First-principles data

trigonal ordered MoS1.5Se0.5 (space group P3m1), +3% isotropic strain within the (0001) plane | LAK | mean electron mass 0.59 m_e
K2SnCl6 (space group Fm-3m), +2.4% uniaxial strain along [110] | GGA-PBE | mean electron mass 0.40 m_e
10H-SiC (space group P3m1), +1% [1-100] uniaxial strain | r²SCAN | mean electron mass 0.47 m_e; vs measured: unstrained SiC (α, wurtzite, P63mc): electron mass 0.6 m_e
orthorhombic Si2N2O (space group Cmc21), +2% isotropic strain within the (100) plane | PBE+D3 | mean electron mass 0.45 m_e
Sc2SeTe2, atomically thin sheet | GGA-PBE | mean electron mass 0.56 m_e
trigonal WMo3SeTe7 (space group P3m1), -0.75% isotropic strain within the (0001) plane | r2SCAN+rVV10 | mean electron mass 0.55 m_e
orthorhombic Cs2Se3 (space group Cmc21) | GGA-PBE | mean electron mass 0.55 m_e
monoclinic GaAl2N2Sb (space group P21) | GGA-PBE | mean electron mass 0.28 m_e
orthorhombic P2S5 (space group Fdd2) | GGA-PBEsol | mean electron mass 0.63 m_e
tetragonal Sr2HfTiO6 (space group P4/mmm), at p = 6 GPa | optB88-vdW (remark: doubtful) | mean electron mass 0.65 m_e
alpha-quartz SiO2 (space group P3221) | GGA-PBEsol | mean electron mass 0.50 m_e; vs measured: SiO2 (amorphous): electron mass 0.5 m_e (film, tunnelling effective mass, thermally grown thin oxide, Fowler-Nordheim tunnelling)
tetragonal MgLa2O4 (space group I4/mmm), strained +1.5% in shear between [110] and [001] | GGA-PBEsol | mean electron mass 0.55 m_e